## AuSn2Sb (R3m), (11-20) surface, 4.1 Å film
PBEsol+D3(BJ) results
theoretical band gap: 0.0 eV

## monoclinic KNO2 (potassium nitrite) (No. 14), (001)-oriented surface, slab thickness = 10.1 Å
HSE12s results
theoretical band gap: 4.9 eV